Computed values

Ra2ScNpO6 [Fm-3m] by DFT (r2SCAN) => valence-band separation E_v1 − E_v2 within the VBM spin channel 0.65 eV
Ca4Cu3In [Pmm2] by DFT (r2SCAN) => orbital-resolved DOS at E_F for Ca 3d (eV⁻¹ per Ca atom) 0.50, orbital-resolved DOS at E_F for Cu 3d (eV⁻¹ per Cu atom) 0.061, orbital-resolved DOS at E_F for In 5s (eV⁻¹ per In atom) 0.033, orbital-resolved DOS at E_F for In 5p (eV⁻¹ per In atom) 0.90
Y3AuS6 [P-1] by DFT (r2SCAN) => elastic modulus c24 -6.1 GPa, elastic modulus c25 9.4 GPa, elastic modulus c26 3.6 GPa, elastic modulus c34 -1.9 GPa, elastic modulus c35 3.8 GPa, elastic modulus c36 8.8 GPa
Y2PdIn8 [P4/mmm] by DFT (r2SCAN) => L* 86, CIELAB a* -1, color parameter b* 1, CIE 1976 a,b chroma 1